r²SCAN+rVV10 with HSE06 band edges run on Ga2CuAsTe2 in I-4m2, no. 119, substitutional Si on the Ga site (Si_Ga) finished: ε(+/0) − Ev = 0.92 eV, Ec − ε(+/0) = 0.03 eV